DFT results

InGa3As4 in I-42m by HSE06 → computed least direct gap 1.08 eV [experiment: In0.25Ga0.75As (alloy, F-43m): band gap = 1.18 eV (film, strained on GaAs, optical measurement)]
Mg2TiON2 in P-3m1 by HSE06 → scattering efficiency of the strongest Raman line above 50 cm⁻¹ in HSE06 705.3 10⁻⁹ per cm and steradian, scattering efficiency of all the Raman lines above 50 cm⁻¹, longitudinal ones aside, in HSE06 1570.9 10⁻⁹ per cm and steradian, share of the strongest Raman line in the spectrum's area, in HSE06 45 %, highest vibration at Γ, without the longitudinal shift, in HSE06 741 cm⁻¹
GeAsP in Pbam, temperature: 300 by r²SCAN+rVV10 → lattice thermal conductivity in its best direction at 300 K by the Boltzmann equation in r2SCAN 38.30 W/(m K), mean lattice thermal conductivity with one isotope of each element at 300 K by the Boltzmann equation in r2SCAN 16.21 W/(m K), share of the heat-carrying phonons' scattering that is by four-phonon collisions at 300 K by the Boltzmann equation in r2SCAN 7.0 %, free path beyond which half of the heat is carried at 300 K by the Boltzmann equation in r2SCAN 74.9 nm, lattice thermal conductivity along a at 300 K by the Boltzmann equation in r2SCAN 5.02 W/(m K), lattice thermal conductivity along b at 300 K by the Boltzmann equation in r2SCAN 1.93 W/(m K)
silicon carbide (SiC) in P63, (0001) slab by r2SCAN (remark: may be polar) → surface energy 2.12 J/m² [experiment: SiC (phase not stated): mean surface energy = 2.8 J/m² (ceramic)]
BeAlON in R3m by HSE06 → volume 8.9 Å³ per atom
TcMo2Si in P42/mmc, (210) slab by r2SCAN → surface energy 2.61 J/m²
Al8NiGe in P4/mmm by r2SCAN → computed band gap 0.00 eV
BeCaSiO4 in I-4 by a learned potential, Reuss's bound at 300 K, on a structure that the potential relaxed and DFT didn't → Reuss bulk modulus at 300 K by a learned potential 93.7 GPa